DFT results

| Compound | Case | Method | Remark | (+1/0) charge transition level above the VBM of amorphous Al2O3 [eV] |
|---|---|---|---|---|
| oxygen vacancy (V_O) close to the interface between amorphous Al2O3 and amorphous SiO2 | in the amorphous Al2O3, 1.2 Å away from interface 1 | HSE | one site in one model; a metastable level; includes a wider rearrangement of the stack; this method missed its lab check | 3.52 |